Computed values

| crystal | space group | functional | E<sub>form</sub> [eV per atom] |
|---|---|---|---|
| CaFeAgP | P4/nmm | r²SCAN | -0.6 |
| ordered SrIn<sub>3.5</sub>Ga<sub>0.5</sub> | P-4m2 | r²SCAN | -0.4 |
| AlUTiO6 | P-31c | r²SCAN+U | -3.4 |
| PdAl<sub>3</sub> | Pnma | r²SCAN | -0.5 |
| C<sub>4</sub>H<sub>2</sub>Cl<sub>2</sub>N<sub>4</sub>O<sub>3</sub> | P2<sub>1</sub>/c | r²SCAN+rVV10 | 0.0 |
| Ca2Au8Zn3Ga | C222 | r²SCAN | -0.5 |
| Li<sub>5</sub>TiP<sub>3</sub> | C2/c | r²SCAN | -0.9 |
| YPd<sub>2</sub>Ge | Pnma | r²SCAN | -0.9 |
| ZnGe(PO<sub>4</sub>)<sub>2</sub> | C2/m | r²SCAN | -2.1 |
| Hf3CrCo8 | R3m | r²SCAN | -0.2 |
| ScAg<sub>2</sub>Ga | P6<sub>3</sub>/mmc | r²SCAN | -0.2 |
| C<sub>16</sub>H<sub>12</sub>CoO<sub>6</sub> | P2<sub>1</sub>/c | r²SCAN+rVV10 | -0.3 |
| SrYBO<sub>4</sub> | P2<sub>1</sub>/m | r²SCAN | -3.3 |
| Sr<sub>4</sub>Sb<sub>2</sub>S | Cmce | r²SCAN+rVV10 | -1.5 |
| LaMnPoO6 | C2/c | r²SCAN+U | -2.0 |
| C<sub>28</sub>H<sub>12</sub>F<sub>4</sub>N<sub>4</sub>O<sub>2</sub>S<sub>2</sub> | P-1 | r²SCAN+rVV10 | -0.1 |
| In<sub>4</sub>AlS<sub>6</sub> | Cc | r²SCAN+rVV10 | -0.7 |
| SrMnSi<sub>4</sub>O<sub>10</sub> | P4/ncc | r²SCAN+U | -3.0 |
| Tl3Pm2YSe6 | C2/m | r²SCAN+rVV10 | -1.6 |
| Ra2VBr6 | P21/c | r²SCAN+U+rVV10 | -2.1 |
| CsTlZnCl<sub>4</sub> | P2<sub>1</sub>/m | r²SCAN+rVV10 | -1.7 |
| Sc3TaN4 | Cmmm | r²SCAN | -2.0 |
| LiBaPaSe<sub>3</sub> | P2<sub>1</sub>/m | r²SCAN+rVV10 | -1.8 |
| TlSe<sub>2</sub>Cl<sub>6</sub> | C2/c | r²SCAN+rVV10 | -0.5 |